Simulation summary

1. Co (space group P6$_3$/mmc, No. 194), decohesion at a (0001) layer of ruthenium atoms substituting for cobalt, Ru areal density 4.78 nm⁻², i.e. 1 per 4 in-plane primitive cells, uncharged cell, interlayer spacing 1.98 Å at the cut: r²SCAN on rescaled PBEsol geometries (remark: the same calculation in PBEsol missed its lab check) change in the relaxed work of separation per Ru atom (its segregation energy from the crystal to the new surface, negative if it embrittles) -0.09 eV, relative change in the relaxed work of separation (from the pure crystal's) -1.6 %
2. amorphous SiO2 with 4.1 OH per nm², reaction O-[C3H9Si]* + AlMe2(OiPr) → O-AlMe(OiPr)* + [C3H9Si]Me (AlMe2(OiPr) = isopropoxodimethylaluminium) at a full inhibitor layer of (dimethylamino)trimethylsilane (bound by SiMe3(NMe2) + H* → SiC3H9* + C2H7N; 2.8 per nm²), less one molecule per cell,, 1.45 nm² cell, gas at 10 Pa: transition-state theory on HSE06-D3(BJ)//r²SCAN+rVV10 (remark: not checked against measurements; one patch of a glass that a learned potential made; the slab has a lower form; with estimated vibrations) log10 of the net rate per site in s⁻¹, ignoring competing reactions (150 °C) -11.5, log10 of the net rate per site in s⁻¹, ignoring competing reactions (250 °C) -9.9, log10 of the net rate per site in s⁻¹, ignoring competing reactions (350 °C) -8.7